Computed values

Formula & System & Functional & Remark & Result \\
\hline
freestanding (111)-oriented HfO$_{2}$ thin film 8 cation layers thick, cut from the ferroelectric orthorhombic Pca2_1 phase & polar axis c, in-plane lattice relaxed, with areas as cut, bare & one-shot HSE06 on r2SCAN+rVV10 orbitals and geometries & this method missed its lab check; the k-mesh can miss a band edge & bulk-referenced IP on the positive side of the polarization 6.22 eV; bulk-based ionization potential (IP) of the negative polar face 10.05 eV \\
unsupported (001) nanosheet comprising 6 cationic layers of antipolar Pbca-ZrO$_{2}$ & indexed on a 10.1 × 5.3 × 5.1 Å cell, bare & one-shot HSE06 on r2SCAN+rVV10 orbitals and geometries & not checked against measurements; the k-mesh can miss a band edge & energy from the valence band maximum to the vacuum level (average of both surfaces) 7.73 eV; E$_{vac}$ − E$_{CBM}$ averaged over both faces 2.66 eV; computed band-gap energy (counting any surface states) 5.08 eV \\
m-Hf$_{0.5}$Zr$_{0.5}$O$_{2}$ (110) slab in vacuum (P21/c, 3 cation layers) & Hf and Zr in alternate planes, bare & one-shot HSE06 on r2SCAN+rVV10 orbitals and geometries & not checked against measurements; it may have no barrier to the lower form; only metastable; the k-mesh can miss a band edge & ionization potential (IP) at the face with the higher vacuum level 6.16 eV; ionisation energy on the lower-vacuum-level side 6.11 eV; electron affinity (EA) at the higher-vacuum-level face 1.62 eV; electron affinity (EA) on the lower-vacuum-level side 1.58 eV; computed band-gap energy (counting any surface states) 4.53 eV \\